Simulation summary

PBEsol run on GeBi2Te4, sheet, +0.8% biaxial strain in its plane (remark: without LO-TO splitting) finished: highest zone-center phonon = 176 cm⁻¹
PBE run on BaSrHfTiO6 in Cm, -1% uniaxial strain along [001] finished: uniaxial stress, positive in tension = -2.513 GPa